First-principles data

Cs2KRbCa4Sb4 (space group I4mm), -1.5% uniaxial strain along [100], other dimensions held
functional: DFT (PBEsol)
lowest zone-centre optic mode frequency (negative when imaginary): 37.18 1/cm
mean clamped-ion dielectric constant: 6.342
long-wavelength refractive index n∞ averaged over polarisation directions: 2.518

Sr2AuBiO6 (space group C2/m, #12)
functional: DFT (PBEsol)
lowest zone-centre optic mode frequency (negative when imaginary): 71.99 1/cm
mean clamped-ion dielectric constant: 5.512
long-wavelength refractive index n∞ averaged over polarisation directions: 2.348

Be3ZnSeTe3 (space group Pm, #6), (100)-plane biaxial strain: +1%
functional: HSE06 hybrid DFT
lowest zone-centre optic mode frequency (negative when imaginary): 58.68 1/cm

SrPtZn (space group P-6m2)
functional: DFT (PBEsol)
lowest zone-centre optic mode frequency (negative when imaginary): 88.27 1/cm
e-ph resistivity at 300 K (I ∥ ab): 9.194 μΩ·cm
c-axis ρe-ph at 300 K: 22.56 μΩ·cm
electron-phonon coupling constant λ: 0.244
electronic MFP λe (T = 300 K): 14.74 nm

ZnHg4Se5 (space group I-4m2, #119)
functional: DFT (PBEsol)
lowest zone-centre optic mode frequency (negative when imaginary): 17.31 1/cm

CuAl (space group P6/mmm, #191)
functional: SOGGA
lowest zone-centre optic mode frequency (negative when imaginary): 52.32 1/cm

Cs2TeN2 (space group R-3m, #166)
functional: r2SCAN meta-GGA
lowest zone-centre optic mode frequency (negative when imaginary): 53.85 1/cm

Ti3Ir2NiGa3 (space group P-62m, #189)
functional: MACE-MPA-0 (machine-learned potential)
lowest zone-centre optic mode frequency (negative when imaginary): 66.64 1/cm

2H-WSe2, (0001)-plane biaxial strain: +0.75%
functional: GFN1-xTB (tight binding)
lowest zone-centre optic mode frequency (negative when imaginary): 22.99 1/cm

WNbS2Se2 (space group P-6m2, #187)
functional: GFN1-xTB (tight binding)
lowest zone-centre optic mode frequency (negative when imaginary): 15.45 1/cm

Ta2As (space group P-62m, #189)
functional: HSE06 hybrid DFT
lowest zone-centre optic mode frequency (negative when imaginary): -44.23 1/cm

HfCoZn (space group Cmcm), +0.75% uniaxial strain along [100]
functional: SevenNet-l3i5 (machine-learned potential)
lowest zone-centre optic mode frequency (negative when imaginary): 89.04 1/cm

NaCdIrH6 (space group F-43m)
functional: MACE-MPA-0 (machine-learned potential)
lowest zone-centre optic mode frequency (negative when imaginary): -226.6 1/cm

Ti3O (space group R-3c, #167)
functional: DFT (PBEsol)
lowest zone-centre optic mode frequency (negative when imaginary): 157.4 1/cm

ScPSe3 (space group P2_1/m, #11)
functional: PET-OMAD-S+D3(BJ) (machine-learned potential)
lowest zone-centre optic mode frequency (negative when imaginary): 51.36 1/cm

MgCd2S3 (space group I-4m2, #119), ε_[001] = +1%, uniaxial
functional: r2SCAN meta-GGA
lowest zone-centre optic mode frequency (negative when imaginary): 51.81 1/cm
directionally averaged lattice thermal conductivity κL at 300 K: 9.907 W m-1 K-1
κL (⊥ c, 300 K): 10.88 W m-1 K-1
isotopically pure lattice thermal conductivity κ_pure at 300 K, averaged over x, y and z: 10.21 W m-1 K-1

ZnN6 (space group P2_1/c, #14), (001)-plane biaxial strain: -1%
functional: r²SCAN+D3(BJ)
lowest zone-centre optic mode frequency (negative when imaginary): 34.47 1/cm

HfV3CN2 (space group Imm2, #44)
functional: DFT (PBEsol)
lowest zone-centre optic mode frequency (negative when imaginary): 161.5 1/cm
electron-phonon coupling constant λ: 0.699
electronic MFP λe (T = 300 K): 2.074 nm

TaNb5 (space group Cmmm), on the lattice of TaMo5
functional: PET-OMat-S (machine-learned potential)
lowest zone-centre optic mode frequency (negative when imaginary): 141.1 1/cm

LaCuTe (space group P4/nmm, #129)
functional: DFT (PBEsol)
lowest zone-centre optic mode frequency (negative when imaginary): -47.08 1/cm

SrMg2PtCd (space group I4mm, #107)
functional: PET-OMat-S (machine-learned potential)
lowest zone-centre optic mode frequency (negative when imaginary): 64.32 1/cm

AlGa3N3As (space group Cm, #8)
functional: DFT (PBEsol)
lowest zone-centre optic mode frequency (negative when imaginary): 76.32 1/cm

SrO2 (space group Cmcm, #63), ε_[001] = +1.5%, uniaxial
functional: DFT (PBEsol)
lowest zone-centre optic mode frequency (negative when imaginary): 102.1 1/cm
mean clamped-ion dielectric constant: 2.865
long-wavelength refractive index n∞ averaged over polarisation directions: 1.692

HfAsP (space group P4/nmm, #129)
functional: PET-OMat-S (machine-learned potential)
lowest zone-centre optic mode frequency (negative when imaginary): 59.70 1/cm